## L1₂-ordered Pd₃Ag
optB88-vdW results
density of electronic states g(E) within roughly 0.2 eV on either side of the Fermi level: 1.075 states/eV per atom

## B2 ruthenium monoaluminide
r²SCAN results
density of electronic states g(E) within roughly 0.2 eV on either side of the Fermi level: 0.750 states/eV per atom
⟨vF⟩: 5.863 10⁵ m/s

## Ni₄BP [P4/mmm]
SCAN results
density of electronic states g(E) within roughly 0.2 eV on either side of the Fermi level: 0.466 states/eV per atom

## FeNi₇ [Fm3̄m]
WC results
density of electronic states g(E) within roughly 0.2 eV on either side of the Fermi level: 1.208 states/eV per atom
spin polarization around the Fermi energy: -74.29 %
largest atomic spin magnetic moment: 2.843 Bohr magnetons

## ScPtPdIn [F4̄3m]
r2SCAN+SOC results
density of electronic states g(E) within roughly 0.2 eV on either side of the Fermi level: 0.455 states/eV per atom
⟨vF⟩: 6.779 10⁵ m/s

## Ni2AuCd [P4/mmm]
LDA results
remark: doubtful: the average over energy may be far from the value at the Fermi level itself, and can even change the other way
density of electronic states g(E) within roughly 0.2 eV on either side of the Fermi level: 0.937 states/eV per atom

## Cu₂HfAs₂ [P3̄m1]
LDA results
density of electronic states g(E) within roughly 0.2 eV on either side of the Fermi level: 0.152 states/eV per atom

## Sr4CoAu [P4/mmm]
rev-vdW-DF2 results
density of electronic states g(E) within roughly 0.2 eV on either side of the Fermi level: 0.736 states/eV per atom
spin polarization around the Fermi energy: -41.48 %
largest atomic spin magnetic moment: 0.241 Bohr magnetons

## TaIr5 [Cmmm], +1.5% biaxial strain in the (001) plane, other dimensions held
HSE results
density of electronic states g(E) within roughly 0.2 eV on either side of the Fermi level: 0.400 states/eV per atom
energy relative to the unstrained structure: 16.67 meV per atom
⟨σ∥⟩ (tension positive): 11.76 GPa

## BaAgAl₃ [I4mm], at the lattice parameters of BaAgGa₃
vdW-DF-C09 results
density of electronic states g(E) within roughly 0.2 eV on either side of the Fermi level: 0.475 states/eV per atom

## PtAl₃ [P3̄m1], at the lattice parameters of CuAl₃
GGA-PBEsol results
density of electronic states g(E) within roughly 0.2 eV on either side of the Fermi level: 0.384 states/eV per atom
⟨vF⟩: 7.816 10⁵ m/s
polarization-averaged intraband plasma energy: 7.910 eV
bare in-plane plasma frequency ωp,ab: 7.186 eV
Drude plasma energy ħω_p along the c axis: 9.188 eV
directionally averaged resistivity–mean free path product: 8.383 10⁻¹⁶ Ω m²

## Nb3W2Mo2 [R-3m]
GGA-PBEsol results
density of electronic states g(E) within roughly 0.2 eV on either side of the Fermi level: 0.525 states/eV per atom
Hill shear modulus: 98.96 GPa
E_VRH: 262.4 GPa
elastic stiffness constant C11: 376.3 GPa
elastic stiffness constant C12: 177.9 GPa
elastic stiffness constant C13: 198.2 GPa

## Cd₂Ag₃ [Immm], -4.5% axial strain in the [001] direction
GGA-PBEsol results
density of electronic states g(E) within roughly 0.2 eV on either side of the Fermi level: 0.278 states/eV per atom
energy relative to the unstrained structure: 10.63 meV per atom
applied uniaxial stress (σ > 0 for tension): -4.626 GPa

## NiCu₃In₂ [P3̄m1], +2.4% isotropic strain within the (101̄0) plane
BLYP results
density of electronic states g(E) within roughly 0.2 eV on either side of the Fermi level: 0.355 states/eV per atom
⟨σ∥⟩ (tension positive): 1.571 GPa

## α-elemental tin [Fd3̄m], strained +2.25% in shear between [110] and [001]
MS1 results
density of electronic states g(E) within roughly 0.2 eV on either side of the Fermi level: 0.065 states/eV per atom
energy relative to the unstrained structure: 1.766 meV per atom
τ: 0.635 GPa

## LaMgZn₂ [Amm2]
HSE results
density of electronic states g(E) within roughly 0.2 eV on either side of the Fermi level: 0.357 states/eV per atom
⟨vF⟩: 4.320 10⁵ m/s
Hill shear modulus: 17.99 GPa
E_VRH: 47.51 GPa
ν (Hill average): 0.321
longitudinal wave velocity of the polycrystalline aggregate: 3.665 km s⁻¹

## TaPdS2 [R-3m]
r²SCAN results
density of electronic states g(E) within roughly 0.2 eV on either side of the Fermi level: 0.324 states/eV per atom
⟨vF⟩: 4.898 10⁵ m/s
polarization-averaged intraband plasma energy: 3.502 eV
bare in-plane plasma frequency ωp,ab: 3.968 eV
Drude plasma energy ħω_p along the c axis: 2.305 eV
directionally averaged resistivity–mean free path product: 21.90 10⁻¹⁶ Ω m²

## InCu₃O₂ [R3̄m]
BLYP results
density of electronic states g(E) within roughly 0.2 eV on either side of the Fermi level: 0.061 states/eV per atom

## SrSbAs [Cmcm], on the lattice of SrBiAs
r²SCAN results
remark: doubtful
density of electronic states g(E) within roughly 0.2 eV on either side of the Fermi level: 0.292 states/eV per atom

## Ti₂V₃Pd [R3̄m], at the lattice parameters of Ti₂V₃Ni
HSE12 results
density of electronic states g(E) within roughly 0.2 eV on either side of the Fermi level: 0.502 states/eV per atom

## YPt4Ag [F-43m]
SCAN results
density of electronic states g(E) within roughly 0.2 eV on either side of the Fermi level: 0.715 states/eV per atom

## MgHfSb [P4/nmm]
LDA results
density of electronic states g(E) within roughly 0.2 eV on either side of the Fermi level: 0.273 states/eV per atom

## YZrAs [P4/nmm]
GGA-PBEsol results
density of electronic states g(E) within roughly 0.2 eV on either side of the Fermi level: 0.899 states/eV per atom
Hill shear modulus: 51.21 GPa
E_VRH: 131.3 GPa
elastic stiffness constant C11: 137.9 GPa
elastic stiffness constant C12: 94.83 GPa
elastic stiffness constant C13: 61.73 GPa

## TaPd [P4/mmm]
LDA results
density of electronic states g(E) within roughly 0.2 eV on either side of the Fermi level: 0.715 states/eV per atom
⟨vF⟩: 5.358 10⁵ m/s